compound & symmetry & case & functional & formation energy with Fermi level in mid gap [eV] \\
\hline
CsAgO & I4/mmm & F on O's site, in the growth that favours it most & r²SCAN+rVV10 with HSE06 band edges & 2.21 \\